[r2SCAN on HSE06 geometries] MgO, substitutional Fe impurity at the Mg site (Fe_Mg), charge -1, spin 3/2, about D2h symmetry, nucleus: Mg with 6 O at 2.00 to 2.11 Å, 4.22 Å from the atom with the most spin, mean of 4 alike: C_Q(²⁵Mg) = -5.30 MHz, integrated spin magnetization in the atom's Voronoi volume = 0.003 electrons
[DFT-HSE06] 4H-SiC, defect pair of a substitutional N impurity at the C site and a substitutional Mg impurity at the Si site (N_C–Mg_Si), 4H polytype, charge 0, spin 1/2, on the hexagonal site of C and the quasi-cubic site of Si, about C1 symmetry, nucleus: Mg with 3 C at 2.06 to 2.18 Å and 1 N at 2.07 Å, part of the defect, 2.18 Å from the atom with the most spin: C_Q(²⁵Mg) = 13.4 MHz, EFG asymmetry parameter η = 0.83, integrated spin magnetization in the atom's Voronoi volume = 0.053 electrons, site-projected net spin of s character (PAW sphere) = -0.002 electrons, integrated p spin density inside the atomic PAW sphere = 0.016 electrons, integrated d spin density inside the atomic PAW sphere = 0.006 electrons